First-principles data

[GGA-PBE] NbCu2 [P6422], pressurized to 4.5 GPa: a-axis length = 4.579 Å, length of lattice vector c = 6.960 Å, density = 8.671 g cm⁻³, average nearest-neighbor distance = 2.577 Å
[r²SCAN] ordered In0.875Al0.125P0.875As0.125 [Pm], under biaxial strain of +1% in the (001) plane: a-axis length = 7.266 Å, lattice parameter b = 4.195 Å, length of lattice vector c = 13.71 Å, density = 4.533 g cm⁻³, average nearest-neighbor distance = 2.520 Å, shortest In–neighbor distance in the first coordination shell = 2.536 Å
[GGA-PBEsol] HfZr5N6 [C2/m], +1.5% [010] uniaxial strain: a-axis length = 5.546 Å, lattice parameter b = 9.789 Å, length of lattice vector c = 5.547 Å, density = 8.421 g cm⁻³, average nearest-neighbor distance = 2.253 Å, shortest Zr–neighbor distance in the first coordination shell = 2.267 Å
[PBE+D3(BJ)] In3Ga5Te3Se5 [P3m1], -0.8% biaxial strain in the (11-20) plane: a-axis length = 3.959 Å, length of lattice vector c = 32.66 Å, density = 5.475 g cm⁻³, average nearest-neighbor distance = 2.583 Å, shortest Se–neighbor distance in the first coordination shell = 2.527 Å, d_max from Se to its first coordination shell = 2.650 Å
[GGA-PBE] DyNi2B2 [C2/c]: a-axis length = 8.391 Å, lattice parameter b = 5.261 Å, length of lattice vector c = 6.851 Å, conventional unit cell angle β = 126.9 degrees
[r²SCAN] CSiO4 [I41md], +1.2% [110] uniaxial strain: a-axis length = 5.506 Å, length of lattice vector c = 7.509 Å, density = 3.038 g cm⁻³, average nearest-neighbor distance = 1.412 Å, shortest C–neighbor distance in the first coordination shell = 1.160 Å, d_max from C to its first coordination shell = 1.160 Å
[GGA-PBEsol] Ni [P63/mmc], spin polarisation off: a-axis length = 2.442 Å, length of lattice vector c = 8.010 Å, density = 9.424 g cm⁻³, average nearest-neighbor distance = 2.442 Å; vs experimental value: Ni (fcc, Fm-3m): density 8.8 g/cm³ (298 K)
[GGA-PBEsol] ordered Ge0.5SiSn0.5C [Cm]: a-axis length = 11.40 Å, lattice parameter b = 3.435 Å, length of lattice vector c = 5.063 Å, density = 4.997 g cm⁻³, average nearest-neighbor distance = 2.018 Å, conventional unit cell angle β = 114.5 degrees
[GGA-PBEsol] ordered Ba0.5Sr0.5Hf0.5Ti0.5O3 [F-43m]: a-axis length = 8.079 Å, density = 6.894 g cm⁻³, average nearest-neighbor distance = 2.155 Å, shortest Hf–neighbor distance in the first coordination shell = 2.073 Å, d_max from Hf to its first coordination shell = 2.073 Å
[PBE+U] Cd2CrPO6 [Cmcm]: a-axis length = 8.768 Å, lattice parameter b = 12.79 Å, length of lattice vector c = 5.450 Å
[GGA-PBE] WN2 [P63/mmc]: a-axis length = 2.935 Å, length of lattice vector c = 7.795 Å, density = 12.10 g cm⁻³, average nearest-neighbor distance = 1.639 Å, shortest W–neighbor distance in the first coordination shell = 2.103 Å, d_max from W to its first coordination shell = 2.103 Å; vs experimental value: WN2 (phase not stated): density 7.7 g/cm³ (298 K)
[GGA-PBE] Na2MoO4 [Fd-3m], under biaxial strain of +0.75% in the (111) plane: a-axis length = 9.246 Å, density = 3.461 g cm⁻³, average nearest-neighbor distance = 1.972 Å, shortest Na–neighbor distance in the first coordination shell = 2.426 Å, d_max from Na to its first coordination shell = 2.447 Å, perpendicular strain ε⊥ along the (111) normal = -0.556 %; vs experimental value: unstrained Na2MoO4 (Fd-3m): density 3.5 g/cm³; unstrained Na2MoO4 (spinel, Fd-3m): a = 9.12 Å